compound & symmetry & method & result \\
\hline
La2GaGe6 & C2/m & DFT (r2SCAN) & number of electrons in occupied 5d states per La atom 2.2; DOS-weighted average of E − E_F over occupied La 5d states -2.82 eV; number of electrons in occupied 4f states per La atom 0.2; DOS-weighted average of E − E_F over occupied La 4f states -1.74 eV; number of electrons in occupied 4s states per Ga atom 1.1; DOS-weighted average of E − E_F over occupied Ga 4s states -7.18 eV \\
BaLaIn4 & F-43m & DFT (r2SCAN) & number of electrons in occupied 5p states per Ba atom 5.9; DOS-weighted average of E − E_F over occupied Ba 5p states -13.92 eV; number of electrons in occupied 5d states per La atom 2.3; DOS-weighted average of E − E_F over occupied La 5d states -1.69 eV; number of electrons in occupied 4f states per La atom 0.1; DOS-weighted average of E − E_F over occupied La 4f states -1.05 eV \\